- reaction Ge(GeH3)(OH)2-GeH3 + OH⁻ (Ge-Ge cleavage, aqueous, Ge cluster model), 2 extra explicit H2O, [etchant] = 1 M, associative pathway: ωB97M-V/SMD//B3LYP-D4 (remark: this method missed its lab check) ΔE_elec of the product complex vs. separated reactants -59.1 kJ mol⁻¹
- aqueous cleavage of the Si-O bond of SiF-O at a corner of the cage Si4O6, whose other corners bear H (a cluster model of SiO2) by water (helped by H3PO4), 3 extra explicit H2O, [etchant] = 1 M, associative pathway: ωB97M-V/SMD//B3LYP-D4 (remark: this method missed its lab check) ΔE_elec of the product complex vs. separated reactants -118.6 kJ mol⁻¹
- aqueous cleavage of the Si-P bond of SiH2(OH)-PH2 (a cluster model of phosphorus-doped silicon) by OH⁻ with N(CH3)4⁺, associative route in 1 M pre-associated etchant with 3 extra explicit solvent waters: ωB97M-V/SMD//B3LYP-D4 (remark: this method missed its lab check) ΔE_elec of the product complex vs. separated reactants -139.6 kJ mol⁻¹
- Sc silicate Sc-O scission by HF with H3O⁺ (aqueous, cluster model Sc(OH)2(H2O)-OSi(OH)3), pathway with the new ligand coordinating to the metal first, 3 additional explicit waters, preformed etchant complex at 1 mol/L: ωB97M-V/SMD//B3LYP-D4 (remark: this method missed its lab check; includes the metal's uptake of water; the metal may hold too few waters; forms with a further bridge, which can be much lower, were left out) ΔE_elec of the product complex vs. separated reactants -216.2 kJ mol⁻¹